Simulation summary

| compound | space group | case | functional | max. atomic spin moment ms [Bohr magnetons] |
|---|---|---|---|---|
| LiFeS₂ | C2/m | under biaxial strain of +3% in the (001) plane | PW91 | 0.900 |